DFT results

At the HSE level, K2TlPaTe4 in P2/m shows a computed electronic band gap of 1.1 eV.

At the r²SCAN level, Sr2Pd2Au in Immm shows a computed electronic band gap of 0.0 eV.

According to r²SCAN, NbSbO4 in Cm has a computed electronic band gap of 2.7 eV. Measurements on NbSbO4 (Pna21) find a band gap of 3.1 eV (powder).

At the HSE level, Na2BiAtO6 in P21/c shows a computed electronic band gap of 1.0 eV.

At the HSE level, CsYO2 in P63/mmc shows a computed electronic band gap of 4.2 eV.

According to r²SCAN, Ru2Rh in Cmcm has a computed electronic band gap of 0.0 eV.

At the HSE level, C8H21NO3Se in P-1 shows a computed electronic band gap of 6.1 eV.

At the HSE level, SrAuSb in P-6m2 shows a computed electronic band gap of 0.0 eV.

At the HSE level, rock-salt VN shows a computed electronic band gap of 0.0 eV. In experiments on it, the band gap is 0 eV (NaCl type, a metal, no gap).

According to HSE, GdHAt2 in P63/mmc has a computed electronic band gap of 3.2 eV.

At the GW (G0W0@r²SCAN) level, Mg3V2O8 in Cmce shows a computed electronic band gap of 5.9 eV. In the lab, it shows an optical gap of 3.85 eV (fundamental absorption boundary, optical absorption).

At the HSE level, FePdPt4 in P4/mmm shows a computed electronic band gap of 0.0 eV.

According to r²SCAN+rVV10, NaCuZrTe3 in Pnma has a computed electronic band gap of 0.2 eV.

According to r²SCAN, Hf3Co2Zn in P4/mmm has a computed electronic band gap of 0.0 eV.

At the HSE level, FeNiCu2 in R3m shows a computed electronic band gap of 0.0 eV.

At the r²SCAN level, Sc4SnSe3 in I4/mmm shows a computed electronic band gap of 0.0 eV.

At the r²SCAN level, CuCoIrS4 in Imma shows a computed electronic band gap of 0.0 eV.

According to r²SCAN+rVV10, Eu3AsSe2 in Immm has a computed electronic band gap of 0.0 eV.

At the HSE level, K2PaIrO6 in Fm-3m shows a computed electronic band gap of 0.9 eV.

At the r²SCAN level, Ba2IrAu in P21/m shows a computed electronic band gap of 0.0 eV.

According to r²SCAN+rVV10, K2Pr4O2Cl9 in P21/m (remark: 4f levels left out) has a computed electronic band gap of 0.7 eV.

At the HSE level, Cs3AuHF in P21/m shows a computed electronic band gap of 3.1 eV.

According to r²SCAN, Cs3Au2F in Cmcm has a computed electronic band gap of 2.5 eV.

According to HSE, Rb3SrCd2F9 in P-3m1 has a computed electronic band gap of 6.2 eV.

At the r²SCAN level, YFeRh4Ga2 in P4/mmm shows a computed electronic band gap of 0.0 eV.

At the HSE level, Cs2Pd2NpTe4 in C2/m shows a computed electronic band gap of 0.0 eV.

At the r²SCAN level, Mg2Fe3As in R-3m shows a computed electronic band gap of 0.0 eV.

According to HSE, C8H10N4Se2 in C2/c has a computed electronic band gap of 3.0 eV.

At the r²SCAN level, Y4ZnSe3 in I4/mmm shows a computed electronic band gap of 0.0 eV.

At the HSE level, HfRhBi in F-43m shows a computed electronic band gap of 0.8 eV.

According to HSE, SrAu2(SO4)4 in C2/c has a computed electronic band gap of 3.5 eV.

According to HSE, SrVTeO6 in P-31c has a computed electronic band gap of 3.0 eV.